Simulation summary

We ran MACE-MPA-0 (machine-learned potential) on a two-dimensional crystal of 6R-TaSe₂ (1L) (remark: doubtful: it includes the strain energy of another functional's geometry) and found that its heat of formation is -0.8 eV atom⁻¹. We ran PET-OMAD-S (machine-learned potential) on NaLiH₄N₂ [Fdd2, #43] and found that its heat of formation is -0.5 eV atom⁻¹. When Ga3AsSb2 [I-4m2] is calculated with DFT (LDA), the heat of formation is -0.2 eV atom⁻¹. When MgCd2Zn3Se6 [P31m] is calculated with DFT (LDA), the heat of formation is -0.7 eV atom⁻¹. When WMoN₂ [P-3m1, #164] is calculated with DFT-PBEsol, the heat of formation is -0.5 eV atom⁻¹. We ran PET-MAD-S 1.6+D3(BJ) (machine-learned potential) on ZnSiN₂ [R3m, #160] and found that its heat of formation is -0.7 eV atom⁻¹. When Zr₄Ni₂N [Fd-3m, #227] is calculated with DFT-r2SCAN, the heat of formation is -0.9 eV atom⁻¹. When AlGa₃P₂As₂ [Fmm2, #42] is calculated with PET-MAD-S 1.6+D3(BJ) (machine-learned potential), the heat of formation is -0.5 eV atom⁻¹. When Sc₄Al₃GaO₁₂ [R3, #146] is calculated with DFT-PBE (remark: doubtful: it includes the strain energy of another functional's geometry), the heat of formation is -3.2 eV atom⁻¹. When NbWC₂ [P4/mmm, #123] is calculated with DFT-PBEsol, the heat of formation is -0.2 eV atom⁻¹. Experiment gives FeTe2 (Pnnm) a formation enthalpy of -17.2 kcal/mol (298 K). We ran DFT-r2SCAN on frohbergite (FeTe₂) (remark: doubtful: it includes the strain energy of another functional's geometry) and found that its heat of formation is -0.1 eV atom⁻¹. When SrCu₂Ga [R-3m, #166] is calculated with DFT-PBEsol, the heat of formation is -0.2 eV atom⁻¹.